Calculated properties

Within PET-OMat-S (machine-learned potential), Au2AgCo2Zn2 (C2/m) is found to have a frequency of the lowest Γ-point optical mode (negative values denote imaginary frequencies) of 58.46 1/cm.

Within PBEsol, Sr3PtAl2InPb2 (Amm2) is found to have a ΔEf of -0.53 eV per atom.

Within PET-OMAD-S (machine-learned potential), Tl4CdHgSe4 (P2/m) is found to have a ΔEf of -0.25 eV per atom.

Within PBEsol, PtNi5Al6 (Cmmm) is found to have an atomic volume of 12.2 Å³ per atom.

Within HSE06, Zr4Fe2Pt2SbAs3 (C2) (-4.5% biaxial strain in the (100) plane, other dimensions held) is found to have a calculated lowest direct band-gap energy E_dir of 2.212 eV.

Within r2SCAN, Co2PtNi2Al5 (P4mm) (P4mm order with 9% unlike pairs) is found to have an electronic density of states near the Fermi level (within about 0.4 eV) of 0.448 states/eV per atom.

GeSiO4 (P-42_1m) (+1.6% biaxial strain in the (001) plane, other dimensions held) was studied in HSE06@PBE, where its calculated lowest direct band-gap energy E_dir equals 4.732 eV.

Within HSE06, MgCd3SeTe3 (Cm) is found to have a calculated lowest direct band-gap energy E_dir of 1.617 eV.

Within HSE06, NaLiV2S4 (P-3m1) is found to have a B0 of 87 GPa.

Within HSE06, Y4Ir7Si6 (Im-3m) is found to have a calculated VBM–CBM gap of 0.00 eV.

Within rSCAN, Ni2In (Fd-3m) (remark: doubtful: it includes the strain energy of another functional's geometry) is found to have a ΔE relative to P63/mmc of 3.26 meV atom⁻¹.

Within mBEEF, Ba2SrScTi2O9 (P-3m1) is found to have a ΔEf of -3.31 eV per atom.